{"compound": "tetragonal InGaP2(100) [zincblende (110)] with a cubic SrF2(110) overlayer", "method": "r2SCAN+rVV10", "work of separation [J/m²]": 0.753, "shortest distance across [Å]": 2.28, "interface dipole [eV]": -2.19}
{"compound": "rhombohedral AlF3(10-14) on trigonal Li2ZrF6(10-10), fit 2", "method": "r2SCAN+rVV10 with HSE06 band edges", "valence offset (film less substrate) [eV]": -0.560, "conduction offset (film less substrate) [eV]": 1.20}
{"compound": "Im-3m Mo(100) on I-43d Bi4Si3O12(100)", "method": "r2SCAN+rVV10", "remark": "this method failed a lab check: work of separation", "work of separation [J/m²]": 2.27}
{"compound": "Pd(001)/MgO(110) interface", "method": "r2SCAN+rVV10", "remark": "this method failed a lab check: a work of adhesion's change between two substrates", "work of separation [J/m²]": 1.89, "work of adhesion (at most twice the metal's surface energy) [J/m²]": 1.89, "contact angle [degrees]": 95.6, "expt.": "Pd on MgO: work of adhesion = 1.11 J/m² ((100) face, solid metal particles, ultrahigh vacuum, HRTEM particle shape)"}
{"compound": "cubic SrF2(110) contacted by fcc Au(110), fit 4", "method": "r2SCAN+rVV10 with HSE06 band edges", "remark": "this method failed a lab check: a barrier's change between two metals on one substrate", "electron barrier [eV]": 4.45, "hole barrier [eV]": 4.62}
{"compound": "F-43m BeS(110) on P63mc CdSe(11-20)", "method": "r2SCAN+rVV10", "work of separation [J/m²]": 0.240, "shortest distance across [Å]": 2.29, "interface dipole [eV]": 0.363}
{"compound": "I4/mmm In(001) on Pbcn Mo2C(010)", "method": "r2SCAN+rVV10", "work of separation [J/m²]": 2.83, "shortest distance across [Å]": 2.37, "contact potential [eV]": -0.261}
{"compound": "rhombohedral MgPdF6(11-20) on rhombohedral TlBiTe2(10-11)", "method": "r2SCAN+rVV10 with HSE06 band edges", "valence offset (film less substrate) [eV]": -3.49, "conduction offset (film less substrate) [eV]": 0.548}
{"compound": "bilayer V2NiSe4", "method": "r2SCAN+rVV10", "gap between the layers' outermost nuclei [Å]": 3.04}
{"compound": "2H-AgAlO2(11-20) with a rhombohedral Ga3PO7(11-20) overlayer", "method": "r2SCAN+rVV10", "work of separation [J/m²]": 2.34, "shortest distance across [Å]": 1.83, "interface dipole [eV]": 0.437}
{"compound": "Ti in contact with AlGaSb2(001)", "method": "r2SCAN with HSE06 band edges", "remark": "this method failed a lab check: a barrier's change between two contacts on one III–V crystal; this method failed a lab check: a barrier's change between two nitrides or other such compounds on Si or Ge", "electron barrier [eV]": 0.381, "hole barrier [eV]": 0.467}
{"compound": "tetragonal AgGaS2(103) on layered LiNbO2(0001)", "method": "r2SCAN+rVV10 with HSE06 band edges", "valence offset (film less substrate) [eV]": -0.722, "conduction offset (film less substrate) [eV]": -0.810}
{"compound": "Ga(010)/SrF2(110) interface", "method": "r2SCAN+rVV10", "remark": "this method failed a lab check: a work of adhesion's change between two substrates", "work of separation [J/m²]": 0.370, "work of adhesion (at most twice the metal's surface energy) [J/m²]": 0.365, "contact angle [degrees]": 136}
{"compound": "Mn impurity in Cu at T = 650 K", "method": "r2SCAN", "free energy of segregation to grain boundaries [eV]": -0.235, "segregation energy at the deepest site [eV]": -0.346, "volume added per dissolved atom [Å³]": 3.48}
{"compound": "bilayer with MgAl2Se4 on top of MoSi2N4", "method": "HSE06 with r2SCAN's spin-orbit shift", "calculated lower sheet's gap [eV]": 2.40, "calculated upper sheet's gap [eV]": 2.10}
{"compound": "cubic Cs2TeCl6(100) on tetragonal SnO2(110)", "method": "r2SCAN+rVV10 with HSE06 band edges", "valence offset (film less substrate) [eV]": 1.68, "conduction offset (film less substrate) [eV]": 2.02}